r2SCAN meta-GGA gives Mg5GaSn6 (Cmmm) a formation energy of 0.0 eV per atom.
r²SCAN+rVV10 gives TlBeGaCl₄ (P2₁/m, #11) a formation energy of -1.3 eV per atom.
r2SCAN meta-GGA predicts that BaPd (P6₃/mmc, #194) has a formation energy of -0.6 eV per atom.
r²SCAN+rVV10 predicts that Ba₆RhSe₂I₃ (C2/m, #12) has a formation energy of -1.7 eV per atom.
r²SCAN+rVV10 gives Sr₃SnS₄ (Pmm2, #25) a formation energy of -2.0 eV per atom.
r2SCAN meta-GGA gives TiPdPtCu (F4̄3m, #216) a formation energy of -0.6 eV per atom.
r²SCAN+U predicts that SrLa3Cr4O12 (Cm) has a formation energy of -3.1 eV per atom.
r²SCAN+rVV10 gives SrGa₂PaI₈ (P2/m, #10) a formation energy of -1.0 eV per atom.
r²SCAN+rVV10 gives C₄H₁₂AuN (P4/nmm, #129) a formation energy of 0.0 eV per atom.
r²SCAN+rVV10 predicts that CsNaCdS₂ (I4̄m2, #119) has a formation energy of -1.2 eV per atom.
r2SCAN meta-GGA predicts that InPa(BO3)2 (C2/c) has a formation energy of -2.7 eV per atom.
r²SCAN+U+rVV10 gives ordered CuI₀.₅Cl₁.₅ (Pm, #6) a formation energy of -0.6 eV per atom.
r2SCAN meta-GGA gives Ba3Cu3Si2 (R-3m) a formation energy of -0.3 eV per atom.
r²SCAN+rVV10 predicts that Rb₃In₂Bi₃ (Cmcm, #63) has a formation energy of -0.4 eV per atom.
r²SCAN+rVV10 gives C₁₃H₁₁N₃O (P1̄, #2) a formation energy of -0.1 eV per atom.
r2SCAN meta-GGA gives HfPtAuZn (F4̄3m, #216) a formation energy of -0.7 eV per atom.